DFT results

crystal  symmetry  system  functional  remark  result
C out-diffusion at the Ir(100) surface  -  initial state: most stable subsurface site down to 2.15 Å, final state: most stable surface site, 1.7 C atoms nm⁻²  BEEF-vdW + harmonic transition-state theory on rescaled rev-vdW-DF2 geometries and vibrations  the real surface reconstructs, unlike this one  log10 of the rate constant in s⁻¹ (200 °C) 11.9; log10 of the rate constant in s⁻¹ (300 °C) 12.1; log10 of the rate constant in s⁻¹ (400 °C) 12.2
dimerized Si0.5Ge0.5(100)-(2×1) with all dimer atoms singly capped by chlorine  -  etch step (*Ge)SiCl3 → *GeCl + SiCl2(g) (SiCl2 leaving; once the site has reacted with 2 HCl), Si center with initial d(Si–Cl) = 2.03, 2.03, 2.04 Å and d(Si–Ge) = 2.43 Å, breaking both the 2.03 and 2.43 Å bonds, cell area 1.22 nm²  r2SCAN+rVV10  includes the strain of a crowded layer; may include the relief of strain in an etched pit; one random arrangement of the alloy  change in the cell's outward dipole (after the step, with any gaseous product gone, from the surface before the step) -0.06 e Å
η2-CuAl  -  relaxed using the r2SCAN functional, b the shortest axis and a the longest  LAK  -  product ρλ of resistivity and mean free path (constant mean free path, from the conductivity's mean over directions) 12.3 ×10⁻¹⁶ Ω m²
gaseous Mo(NtBu)(NH2)  -  name: amido(tert-butylimido)molybdenum  binary-encounter-Bethe (BEB) theory on Hartree-Fock orbitals with an ωB97M-V threshold  not checked against measurements; Hartree-Fock's electronic state may differ from DFT's  total electron-impact ionization cross section at 8 eV 0.122 Å²; total electron-impact ionization cross section at 10 eV 0.624 Å²; total electron-impact ionization cross section at 12 eV 1.44 Å²; total electron-impact ionization cross section at 15 eV 3.34 Å²; total electron-impact ionization cross section at 20 eV 7.65 Å²; total electron-impact ionization cross section at 30 eV 13.8 Å²
a-GaZnO (Ga:Zn = 1:5)  -  O atom (bonded to 4 Zn; 3.20 Å from the defect) at an O vacancy (charge +2; the missing O was bonded to 1 Ga and 3 Zn; nearest metals Zn at 2.3 Å, Zn at 2.4 Å, Ga at 2.7 Å, Zn at 2.7 Å and Zn at 3.2 Å)  HSE06 on r2SCAN geometries  such values missed their lab check; a learned potential made the glass  quadrupole coupling C_Q of ¹⁷O 2.88 MHz
gas-phase reaction Zr(NMe2)3(OMe) → Zr(NMe2)3 + OMe  -  -  a collision-limit estimate on PBE0-D3(BJ)  not checked against measurements  log10 of an upper bound on the high-pressure rate constant in s⁻¹ (200 °C) -32.3; log10 of an upper bound on the high-pressure rate constant in s⁻¹ (300 °C) -23.4; log10 of an upper bound on the high-pressure rate constant in s⁻¹ (400 °C) -17.1
dissociative electron capture by gaseous SiO(OH)2 to form the SiO(OH)⁻ anion and neutral OH  -  -  r2SCAN-D4//ωB97X-D3(BJ)  not checked against measurements  thermochemical threshold energy at 0 K 2.86 eV
a free-standing (001) film of 2 cation layers cut from polar orthorhombic (Pca21) ZrO2  -  polar axis c, with 1 × (OH⁻ added on the positive face and H⁺ added on the negative face) per 27 Å² cell  HSE06 on r2SCAN+rVV10 geometries  this method missed its lab check; it may have no barrier to the lower form; sensitive to the arrangement of H; only metastable; the k-mesh can miss a band edge  ionisation energy (from the bulk band edge, polarization's positive face) 7.65 eV; ionisation energy (from the bulk band edge, polarization's negative face) 7.38 eV
alpha-Al2O3  R-3c, #167  Ag at the Al position  DD-RSH-CAM  less sure for a partly filled d or f shell; the host's gap may be too wide  transition level above valence band (-1/-2) 4.81 eV; transition level below conduction band (-1/-2) 5.17 eV
Sn substituting for Si at the (011) twin boundary in C54 TiSi2  -  one solute atom per 1.13 nm², with a the shortest axis and c the longest  r²SCAN  not checked against measurements  Rice-Wang change in the work of separation per solute atom (negative if embrittling) (solute at its most stable site on either fracture surface) -1.62 eV; change in the work of separation per area (solute at its most stable site on either fracture surface) -0.23 J/m²; free-surface segregation energy from a substitutional site in bulk TiSi2 (negative if bound) (solute at its most stable site on either fracture surface) -1.73 eV
OH/H-terminated Si(100)-(2×1) (one of each per dimer, all OH on the same side of the dimer row)  -  surface Si atom (bonded to O and 2 Si, and to O of the adsorbate; 1.4 Å below the adsorbate-free surface's top heavy atom) beside reacted butanal (inserted into a surface Si-Si bond), adsorption density 0.85 nm⁻²  HSE06 ΔSCF on r2SCAN+rVV10 geometries  other products may be lower  core-level Si 2p3/2 binding energy (from the vacuum level of the adsorbate-free surface, calibrated to one measured line) 105.28 eV; core-level Si 2p3/2 binding-energy shift (relative to the substrate's own line) 1.59 eV
tetragonal BaTiO3  P4mm, #99  Al at the Ti position  r2SCAN with HSE06 band edges + a polaron self-interaction correction  the perfect host is probably unstable at 0 K; a charge may not be stable; this method missed its lab check on levels  zero phonon line (electron capture at charge 0) 2.74 eV; relaxation energy (electron capture at charge 0) 0.93 eV; mean phonon energy (electron capture at charge 0) 54 meV; lower bound on the Huang Rhys factor (electron capture at charge 0) 17.3; classical barrier to nonradiative capture (electron capture at charge 0) 0.87 eV; emission width at 300 K (electron capture at charge 0) 0.60 eV